Calculated properties

[HISS] SiO2/Si(110) interface with a nearby oxygen vacancy, 2.6 Å from interface 2 in a-SiO2, coordinated by 2 Si (remark: one site in one model; a metastable level in HSE06; the carrier is trapped on other atoms nearby; its rebonding leaves an atom further out short of a bond; the same calculation in HSE06 missed its lab check): E(+2/+1) − EV, with EV of Si = 0.27 eV
[r2SCAN meta-GGA] H-decorated V_Si near the Si4O5N2/Si(001) interface, d_int = 3.4 Å (in Si, from interface #1) (remark: one site in one model; one charge is only metastable; the same calculation in HSE06 missed its lab check): E(+1/0) − EV, with EV of Si = -0.08 eV, E(-1/-2) − EV, with EV of Si = 1.01 eV
[HISS] Si vacancy near the Si3N4/Si(001) interface, depth 5.4 Å in Si (interface 1), site coordinated by 4 Si (remark: one site in one model; one charge is only metastable; the same calculation in HSE06 missed its lab check): E(-1/-2) − EV, with EV of Si = 1.48 eV
[HSE06 hybrid DFT] Si vacancy near the HfSiO4/Si(001) interface, in Si, 1.8 Å from interface 1 (upper Si(001) face in contact with HfSiO4), site coordinated by 4 Si (remark: one site in one model; a metastable level; a nearby site is lower; a lower state of another sort isn't counted; the defect moves or rebonds away from this site; includes a wider rearrangement of the stack; its rebonding leaves an atom further out short of a bond; not converged with the cell's size; this method missed its lab check): E(0/-1) − EV, with EV of Si = 0.90 eV, energy from the 0/-1 defect level up to the conduction band minimum of silicon = 0.23 eV, ε(0/-1) − E_VBM, a-HfSiO4 = 3.67 eV, energy from the 0/-1 transition level up to the amorphous HfSiO4 CBM = 2.23 eV
[TASK] Si vacancy near the Al2O3/Si(001) interface, in Si, 4.6 Å from interface 1 (upper Si(001) face in contact with Al2O3), site coordinated by 4 Si (remark: one site in one model; one charge is only metastable; a nearby site is lower; a lower state of another sort isn't counted; not converged with the cell's size; the same calculation in HSE06 missed its lab check): E(+2/+1) − EV, with EV of Si = -0.43 eV
[r2SCAN meta-GGA] near-interface H interstitial in Si2N2O/Si(001), bonded to 2 Si (charge +1) or 1 Si (charge -1), 5.6 Å into Si from interface 1 (remark: one site in one model; a metastable level in HSE06; the same calculation in HSE06 missed its lab check): E(+1/0) − EV, with EV of Si = 0.63 eV
[r2SCAN meta-GGA] near-interface H interstitial in HfO2/Si(001), 0.1 Å into the amorphous HfO2 from interface 2, the lower (001) face of Si against HfO2, bonded to 2 Si at charge +1, bonded to 1 Si at charge -1 (remark: one site in one model; a metastable level in HSE06; its rebonding leaves an atom further out short of a bond; the same calculation in HSE06 missed its lab check): E(+1/0) − EV, with EV of Si = 0.34 eV
[HSE06 hybrid DFT] an O vacancy near the interface of Hf0.5Zr0.5O2/SiO2 on Si(001), 0.1 Å into the amorphous SiO2 from interface 2, the first interface of SiO2 with Hf0.5Zr0.5O2, at a site bonded to 1 Hf + 1 Si + 1 Zr (remark: one site in one model; not converged with the cell's size; this method missed its lab check): E(+2/+1) − EV, with EV of Si = 0.99 eV, energy from the +2/+1 defect level up to the conduction band minimum of silicon = 0.14 eV, ε(+2/+1) − E_VBM, a-SiO2 = 4.47 eV, energy from the +2/+1 transition level up to the amorphous SiO2 CBM = 3.00 eV, ε(+2/+1) − E_VBM, a-Hf0.5Zr0.5O2 = 4.09 eV, energy from the +2/+1 transition level up to the amorphous Hf0.5Zr0.5O2 CBM = 1.22 eV